{"formula": "amorphous SiO2 with 4.1 OH per nm²", "case": "C atom (in a molecule with no bond to the surface; bonded to O and Co; one of 2 alike) of intact adsorbed CoCp(CO)2, coverage 0.69 per nm²", "xc": "r2SCAN ΔSCF on r2SCAN+rVV10 geometries", "remark": "its lab check passed, but had no case like this; one small patch, and a learned potential made the glass; the surface is metastable, as it has a lower form", "C 1s XPS binding energy referred to the vacuum level of the surface before adsorption and calibrated to a single measured peak [eV]": 292.55}